Calculations on Cu2O(111) (initially clean) + 14.5 HCl(ads) per nm² (1.24 nm² supercell) with r2SCAN+rVV10 (remark: a rebuilt layer, which a real surface needn't reach; from a provisional projection) yield a mean Cl-Cu ICOHP for added chlorine bonded to 2 Cu of -1.81 eV and an average covalent bond order ICOBI between Cl and Cu for newly added Cl bonded to 2 Cu of 0.27.